Simulation summary

ωB97M-V/SMD//B3LYP-D4 gives the intermediate in the aqueous oxidation of the Si-H bond of Si(GeH3)(SiH3)(OH)-H (a cluster model of SiGe) by H2O2 (3 further explicit waters, etchant at 1 mol/L, multistep oxidation; at this point: adduct) a Wiberg bond order (WBO) of the silicon–hydrogen bond to the leaving group of 0.77, an intrinsic atomic orbital partial charge on the central silicon atom of 0.80 e and a partial charge on the leaving hydrogen from intrinsic atomic orbital analysis of -0.27 e.
ωB97X-D3(BJ) predicts that gaseous MoF(NH2) (name: amidofluoromolybdenum) has a zero-point energy of 0.726 eV, a lowest harmonic vibrational wavenumber of 123 1/cm and a highest harmonic frequency of 3623 1/cm.
scalar-relativistic MP2 predicts that a single gas-phase pair of neutral He and Lu atoms (lowest state found, E(AB) − E(A) − E(B)) (remark: not checked against measurements) has a pair interaction energy at an interatomic distance of 0.35 Å of 647.8 eV, a pair interaction energy at an interatomic distance of 0.4 Å of 457.0 eV, a pair interaction energy at an interatomic distance of 0.45 Å of 329.4 eV, a pair interaction energy at an interatomic distance of 0.5 Å of 241.4 eV, a pair interaction energy at an interatomic distance of 0.6 Å of 135.5 eV and a pair interaction energy at an interatomic distance of 0.7 Å of 81.04 eV.
PBE0-D3(BJ)//ωB97X-D3(BJ) gives the gas-phase dissociative ionization e⁻ + SeO(OH)2 → Se(OH)2 + O⁺ + 2 e⁻ (remark: not checked against measurements) an E<sub>th</sub> (thermochemical, 0 K) of 17.89 eV.
r²SCAN+rVV10 gives Al_5/α-cristobalite SiO<sub>2</sub>(101) with 4.9 single Si–OH groups per nm² (remark: this method missed its lab check; reactions weren't searched for, so a lower one may exist) a ΔE (surface-bond-breaking vs lowest-energy intact configuration) of -0.31 eV.
transition-state theory on optB88-vdW//r²SCAN+rVV10 predicts that the reaction Hf(MeCp)2Me(OMe) → Hf(MeCp)2(OMe)* + Me* (Hf(MeCp)2Me(OMe) = methoxo(methyl)bis(methylcyclopentadienyl)hafnium) at a full inhibitor layer of pyridine (bound by pyridine → C5H4N* + ½ H2; 4.7 per nm²) on clean (110) facet of W (lateral cell area 1.48 nm², under 10 Pa of gas) (remark: not checked against measurements; from a constrained structure, not a true saddle; with estimated vibrations) has a log10 of the first-order rate constant for reaction of the adsorbed species, in s⁻¹, at 250 °C of -35.5.
LAK on r²SCAN geometries predicts that a Zn atom (bonded to 3 O; 3.33 Å from the defect) at an O vacancy (charge 0; the missing O was bonded to 3 In; nearest metals In at 1.9 Å, In at 2.0 Å, In at 3.0 Å, Zn at 3.3 Å and In at 3.6 Å) in reduced-density amorphous InGaZnO<sub>4</sub> (ρ = 4.75 g cm⁻³) (remark: such values missed their lab check; a learned potential made the glass) has a QCC C_Q for Zn-67 of 55.0 MHz.
RPBE-D3//r²SCAN+rVV10 predicts that ZrCl<sub>4</sub> on the chlorinated (-111) surface of monoclinic HfO<sub>2</sub>, carrying 2.3 terminal and 6.9 bridging Cl per nm² (molecular adsorbate, areal density 0.76 nm⁻²) (remark: not checked against measurements) has an E<sub>slab</sub>+ads − E<sub>slab</sub> − E<sub>ads</sub>,free of -0.43 eV.
rev-vdW-DF2 predicts that adsorbed CH<sub>2</sub>C(O)CHO on Cu(111) has a net atoms-in-molecules (AIM) charge of the adsorbate of -0.66 e, a ΔWF on adsorption, 0.9 nm² per adsorbate of -1.00 eV and an upper end of the adsorbate's harmonic vibrational spectrum of 3166 1/cm.
r²SCAN with HSE06 band edges gives Ni on Al's site in zinc-blende AlP in F-43m (in the growth that favours it most, with chemical potentials relative to the elements of -0.66 eV for Ni and -1.19 eV for Al) (remark: not checked against measurements) an E<sub>f</sub>(q = 0, E<sub>F</sub> = E<sub>VBM</sub>) of 1.93 eV, an E<sub>f</sub>(q = -1, E<sub>F</sub> = E<sub>VBM</sub>) of 3.08 eV, an E<sub>f</sub>(q = -2, E<sub>F</sub> = E<sub>VBM</sub>) of 5.40 eV and a defect formation energy E^f for a mid-gap Fermi level of 1.93 eV.
scalar-relativistic MP2 gives a single gas-phase pair of neutral Ru and Os atoms (lowest state found, E(AB) − E(A) − E(B)) (remark: not checked against measurements; lacks spin-orbit coupling, which matters here; far from CCSD(T), as second order isn't enough) a pair interaction energy at an interatomic distance of 1.5 Å of 11.34 eV, a pair interaction energy at an interatomic distance of 1.6 Å of 3.319 eV, a pair interaction energy at an interatomic distance of 1.8 Å of -4.312 eV and a pair interaction energy at an interatomic distance of 2 Å of -6.594 eV.
PW6B95-D3(BJ)//ωB97X-D3(BJ) gives the exchange reaction SiH<sub>2</sub>Cl<sub>2</sub>(g) + Al(CH<sub>3</sub>)<sub>3</sub>(g) → SiH<sub>2</sub>ClCH<sub>3</sub>(g) + Al(CH<sub>3</sub>)<sub>2</sub>Cl(g) (remark: not checked against measurements) an enthalpic barrier at 298 K from infinitely separated reactants along the singlet reaction path of 48.4 kJ/mol.
r²SCAN+rVV10 gives 1,3-dimethylimidazol-2-ylidene adsorbed on amorphous Si<sub>3</sub>N<sub>4</sub>, surface groups: 4.3 NH<sub>2</sub>/nm² + 4.3 NH/nm² (slab cell with a surface area of 1.16 nm²) (remark: one patch of a glass that a learned potential made; the slab has a lower form) a minimum C(molecule)–H(surface) distance of 2.24 angstrom and a net Bader charge on the adsorbed molecule of 0.03 e.
ωB97M-V//ωB97X-D3(BJ) predicts that the removal of CO from gaseous Co(CO)<sub>2</sub>(NO)(NH<sub>3</sub>) to leave Co(CO)(NO)(NH<sub>3</sub>) (remark: not checked against measurements; spin-contaminated) has a BDE(0 K) of 1.01 eV.
r²SCAN+rVV10 gives the reaction HfCl4 → HfCl3* + Cl* on hydroxylated monoclinic ZrO<sub>2</sub>(-111) with 4.5 bridging OH nm⁻² (slab cell with a surface area of 1.33 nm²) (remark: this method missed its lab check on barriers; an unconfirmed saddle; the saddle may be that of another motion) an E<sub>TS</sub> − E(separated reactants) of -2.12 eV.
r²SCAN+rVV10 gives the etch step (*Si)2(*SiF)Si• + XeF2(g) → (*Si)2(*SiF)SiF + XeF(g) (the dangling bond taking F from XeF2) on Si(100)-(2×1), with one F on each dimer atom (1.18 nm² cell) (remark: its k-points omit Γ, so the gap may be too wide) an energy of the highest occupied state of the initial slab, referenced to vacuum of -6.46 eV, a pre-reaction lowest unoccupied energy level of the slab with respect to vacuum of -5.38 eV, a highest occupied eigenvalue of the reacted slab, referenced to the vacuum level, with no gas-phase products present of -6.77 eV and a slab LUMO energy vs. vacuum after reaction, with any gas-phase product removed of -5.34 eV.
PBEsol predicts that Er-doped polar orthorhombic HfO<sub>2</sub> (Pca2₁) with Er on 6.25% of cation sites and charge-compensating vacancies on 1.56% of O sites (cell relaxed to zero stress, single Hf<sub>30</sub>Er<sub>2</sub>O<sub>63</sub> SQS, all units switched together via the tetragonal structure) (remark: not checked against measurements; the tetragonal structure is distorted) has a barrier height for polarization switching of 62.2 meV per formula unit, an energy difference between the reversed and initial states at fixed dopant positions of 14.2 meV per formula unit and a spontaneous polarisation along c, taken as half the switched charge of 49.8 μC cm⁻².
optB88-vdW//rev-vdW-DF2 gives the reaction CH3CH(CH3)NCHCH3* → CH3CH(CH3)NCCH3* + H* on Si-terminated CoSi2(111) (remark: not checked against measurements) an energy of reaction with all species adsorbed separately of -0.34 eV.
scalar-relativistic MP2 gives a system of two uncharged Ne atoms in free space (lowest electronic state found, unrestricted calculation) (remark: unlike r2SCAN's) a N<sub>α</sub> − N<sub>β</sub> at R = 0.4 Å of 0.00 and a N<sub>α</sub> − N<sub>β</sub> at R = 1 Å of 0.00.
LAK gives Pd<sub>5</sub>CdAs in P4/mmm, tetragonal (r2SCAN lattice parameters and atomic positions) a ρλ along the a axis at constant λ of 16.8 ×10⁻¹⁶ Ω m², a (ρ₀λ)_c, constant mean free path of 13.2 ×10⁻¹⁶ Ω m² and a ρ×λ figure of merit (constant mean free path, from the isotropic average of the conductivity tensor) of 15.4 ×10⁻¹⁶ Ω m².
r2SCAN gives an O atom (bonded to 1 Ga and 2 Zn; 3.37 Å from the defect) at an O vacancy (charge 0; the missing O was bonded to 2 Ga and 2 Zn; nearest metals Ga at 1.4 Å, Ga at 1.6 Å, Zn at 2.3 Å, Zn at 2.8 Å and Zn at 2.9 Å) in amorphous GaZnO_x (Ga/Zn = 1/1) (remark: not checked against measurements; a learned potential made the glass; with the core hole its sign may differ) an O 1s BE shift (initial state only) vs. mean O BE of the defect-free film of -0.16 eV and an O 1s BE shift (initial state only, same atom, defective minus pristine) of 0.00 eV.
PBE0-D3(BJ)/SMD//B3LYP-D4 predicts that the H<sub>3</sub>O⁺-promoted hydrolysis of the Si–N bond of the Si3N4 model cluster Si(NH<sub>2</sub>)<sub>3</sub>-NHSiH<sub>3</sub> in water (plus 3 explicit H2O, etchant conc. 1 M, proceeding associatively on a path other than the lowest found) (remark: this method missed its lab check; ωB97M-V's Si-N barriers are far below those from measured etch rates) has a maximum Gibbs energy rise from the reactants or any minimum to a later transition state at 25 °C of 65.7 kJ/mol.
r²SCAN+rVV10 gives a coherent, periodic multilayer of rock-salt-type SrO and BaO with layers parallel to (001) (P4/mmm phase, 1/1 cation-layer periodicity, no external stress) (remark: not checked against measurements; its symmetry isn't settled) an avg. bond distance for Sr of 2.676 angstrom, a shortest nearest-neighbour bond length at Sr sites of 2.674 angstrom, an effective coordination number (ECN) of strontium of 6, a maximum Sr displacement from the ideal position of 0.00 angstrom, an avg. bond distance for Ba of 2.676 angstrom and a shortest nearest-neighbour bond length at Ba sites of 2.674 angstrom.
HSE06//r²SCAN+rVV10 gives the removal of one surface atom as H2O(g) on initially clean bixbyite Y<sub>2</sub>O<sub>3</sub>(111) after adsorption of 4.6 HCl/nm² (A = 1.94 nm² per surface cell) (remark: not checked against measurements; a rebuilt layer, which a real surface needn't reach; an upper bound) a lowest removal energy found among the sites, with any ligands supplied by the surface of 1.17 eV.